[DFT-r2SCAN] orthorhombic Ca2GaF7 (Pnma, No. 62): cell volume per atom = 13.3 Å3/atom
[DFT-r2SCAN] trigonal Ba3Sr2Ca4Mg3Si6O24 (P3, No. 143): cell volume per atom = 12.6 Å3/atom
[r2SCAN+rVV10] monoclinic Ta4WSe10 (Cm, No. 8): cell volume per atom = 21.9 Å3/atom
[DFT-r2SCAN] Yb3Rh2H12 (P-3m1): cell volume per atom = 9.7 Å3/atom
[r2SCAN+rVV10] trigonal CaPbCdBr6 (P-31c, No. 163): cell volume per atom = 32.3 Å3/atom
[DFT-r2SCAN] monoclinic Hf8Co2Pt (C2/m, No. 12): cell volume per atom = 19.4 Å3/atom
[DFT-r2SCAN] Rh2Te (P-62m): cell volume per atom = 16.7 Å3/atom
[r2SCAN+rVV10] monoclinic ZrV2Te6 (C2/m, No. 12): cell volume per atom = 27.5 Å3/atom
[DFT-r2SCAN] HfTiSi (P4/nmm): cell volume per atom = 17.2 Å3/atom
[DFT-r2SCAN] orthorhombic Ra2ThO4 (Pbam, No. 55): cell volume per atom = 20.5 Å3/atom
[DFT-r2SCAN] monoclinic V2Ni3Rh4 (C2/m, No. 12): cell volume per atom = 12.5 Å3/atom
[DFT-r2SCAN] YAl2Sn (P4/mmm): cell volume per atom = 21.3 Å3/atom
[DFT-r2SCAN] orthorhombic Mn3Zn5 (Cmmm, No. 65): cell volume per atom = 14.1 Å3/atom
[r2SCAN+U] monoclinic MgMn4O8 (Pc, No. 7): cell volume per atom = 11.0 Å3/atom
[DFT-r2SCAN] Ag2Pd3Se6 (C2/m): cell volume per atom = 21.2 Å3/atom
[r2SCAN+U] monoclinic CaCo(SO4)2 (C2/m, No. 12): cell volume per atom = 12.4 Å3/atom
[r2SCAN+rVV10] rhombohedral ordered Hg0.75Zn0.25Cl2 (R-3m, No. 166): cell volume per atom = 24.4 Å3/atom
[DFT-r2SCAN] CaV2B6 (Immm): cell volume per atom = 9.7 Å3/atom
[DFT-r2SCAN] orthorhombic ordered Mg1.5Zn1.5Ga4 (Immm, No. 71): cell volume per atom = 17.5 Å3/atom
[DFT-r2SCAN] rhombohedral Sc4Rh2PdAu (R-3m, No. 166): cell volume per atom = 17.6 Å3/atom
[DFT-r2SCAN] tetragonal MgMnAu2 (P4/mmm, No. 123): cell volume per atom = 16.9 Å3/atom
[r2SCAN+rVV10] tetragonal RbMg4Bi2Sb (P4/mmm, No. 123): cell volume per atom = 31.5 Å3/atom
[r2SCAN+rVV10] rhombohedral SrHfBi2 (R-3m, No. 166): cell volume per atom = 31.4 Å3/atom
[r2SCAN+rVV10] monoclinic Rb3UPu2Te6 (C2/m, No. 12): cell volume per atom = 38.8 Å3/atom